compound & system & functional & remark & result \\
\hline
the reaction CH3NCHC* → CH2NCHC* + H* on Co/Si-terminated CoSi(100) & - & RPBE//rev-vdW-DF2 & not checked against measurements & reaction energy (each species adsorbed separately) 1.09 eV \\
reaction CN* → C* + N* on Si/Ti-terminated C54-TiSi2(131) (axes a < b < c) & - & rev-vdW-DF2 & - & C-N distance in the transition state (breaking bond) 1.91 Å; magnitude of the transition state's imaginary frequency (rigid slab) 429 cm-1; net Bader charge on the adsorbate in the transition state -3.08 e; zero-point correction to the forward barrier -0.06 eV \\
WSi$_2$ (tungsten silicide) & step running along the [3-31] direction on the (110) facet, C11b structure, unreconstructed, one layer high, from the vicinal (4 3 -3) surface with terraces 7.9 Å wide & LDA on rescaled PBEsol geometries & such dipoles came out smaller than the few measured ones & step dipole moment per period (positive if it lowers the work function) 0.058 D \\
CuAu-type In$_{0.5}$Ga$_{0.5}$As & point defect As$_{In}$, ordered phase of the alloy, minimum-energy defect configuration at each q & HSE06 & not checked against measurements & relaxation volume (charge +1, Fermi level at the valence band top) -1.5 Å³; relaxation volume (charge +1, Fermi level at the conduction band bottom) 15.1 Å³; slope of the formation energy with tensile biaxial strain in the (001) plane (charge +1, Fermi level at the valence band top) -28 meV/%; slope of the formation energy with tensile strain under uniaxial stress along [100] of the tetragonal cell (charge +1, Fermi level at the valence band top) -14 meV/% \\
reaction H2* → 2 H* on Al-terminated θ-CuAl2(001) precovered with 9.6 Cl per nm² & cell cross-section 1.46 nm^2 & r2SCAN+rVV10//rev-vdW-DF2 & the same calculation in rev-vdW-DF2 missed its lab check on clean surfaces' barriers; the layer has a lower arrangement that the search missed; the saddle has no imaginary mode on a rigid slab; the surface itself rearranges; may include a further rebuilding of the surface; DFT didn't follow the whole path; it binds differently on the clean surface & energy of the transition state less that on the clean surface, both relative to the gas 0.51 eV \\
Hf$_{0.5}$Zr$_{0.5}$O$_2$ in the tetragonal P42/nmc structure with Eu replacing 6.25% of the cations, charge-balanced by vacancies on 1.56% of the O sites & zero stress, one Hf$_{15}$Zr$_{15}$Eu$_2$O$_{63}$ special quasirandom structure (SQS) & r2SCAN+rVV10 & not checked against measurements; 4f levels left out & calculated band gap (counting any defect levels) 4.62 eV \\
amorphous In-Ga-Zn oxide (In:Ga:Zn = 10:1:1) & O atom (bonded to 2 In and 1 Ga; 3.73 Å from the defect) at interstitial H (charge -1; as a hydroxyl; nearest metals In at 2.4 Å, In at 2.5 Å, In at 2.6 Å, In at 2.9 Å and In at 3.1 Å) & r2SCAN & not checked against measurements; a learned potential made the glass; it may ionize in a larger cell; metals trap two of the electrons, and in HSE06 such forms are almost never as stable as charge +1; without the cell's charged background, about 0.2 eV higher per unit of positive charge; with the core hole its sign may differ & initial-state O 1s binding-energy shift (relative to its element's mean in the defect-free film) 0.41 eV; initial-state O 1s binding-energy shift (relative to the same atom without the defect) 0.25 eV \\
pyridine adsorbed on a free monolayer of WS2 & molecularly adsorbed at 0.72 per nm² & ωB97M-V//r2SCAN+rVV10 & not checked against measurements & adsorption energy (negative if bound) -0.58 eV \\
wurtzite-type ZnO containing Al at 8.33% of cation sites and charge-balancing cation vacancies at 4.17% of cation sites & zero stress, one Zn$_{42}$Al$_4$O$_{48}$ special quasirandom structure (SQS) & r2SCAN & not checked against measurements & static permittivity perpendicular to c (at fixed strain) 8.50; static permittivity along c (at fixed strain) 9.57 \\
antipolar orthorhombic (Pbca) Hf0.5Zr0.5O2 with Ge on 25% of the cation sites & stress-free, one quasi-random Hf12Zr12Ge8O64 cell & r2SCAN+rVV10 & - & effective coordination number of Ge 5.1; mean bond length of Ge 1.876 Å; effective coordination number of Hf 6.6; mean bond length of Hf 2.123 Å; effective coordination number of Zr 6.6; mean bond length of Zr 2.139 Å \\
gaseous ScCl2(AsH3) & name: (arsine)dichloroscandium & ωB97M-V//ωB97X-D3(BJ) & not checked against measurements; a ground state's spin is unsure & adiabatic electron affinity 0.73 eV \\
Re (hcp) bicrystal with a (10-14) symmetric tilt boundary, rotation axis [1-210] & - & RPBE & not checked against measurements & work of separation 4.74 J/m² \\
HCOOH* dissociation to CHOH* + O* at the (0001) surface of ruthenium & - & harmonic transition-state theory on r2SCAN+rVV10//rev-vdW-DF2 & the same calculation in rev-vdW-DF2 missed its lab check on barriers & log10 of the forward rate constant in s⁻¹ (200 °C) 6.4; log10 of the forward rate constant in s⁻¹ (300 °C) 7.3; log10 of the forward rate constant in s⁻¹ (400 °C) 8.0; log10 of the backward rate constant in s⁻¹ (300 °C, per site at unit coverages) 1.5; log10 of the reaction probability per collision from the gas (300 °C) -0.6 \\
the reaction C2H4* → 2 CH2* on Si-terminated NbSi2(10-12) & - & RPBE//rev-vdW-DF2 & - & activation barrier from the adsorbed reactant 1.09 eV; energy of the transition state relative to the gas-phase reactant 0.61 eV \\
gaseous InOI⁺ & doublet, rearranged, cation of: iodooxoindium & ωB97X-D3(BJ) & - & In-O distance 2.301 Å; In-I distance 4.141 Å; I-In-O angle 2 degrees \\
one Ni atom on free-standing pristine monolayer GaS & - & RPBE on r2SCAN+rVV10 geometries & not checked against measurements; a trap on the path costs more to leave & barrier to pass through the sheet from where it lands 0.83 eV \\